Tl4ZrTe4 (C2/m); TM; computed smallest direct gap: 0.468 eV
Sc3C2Sb (P63/mmc), neutral Sc vacancy (3-fold site), 36-atom cell; PBEsol; density of states within about 0.4 eV of the Fermi level: 0.554 states/eV per atom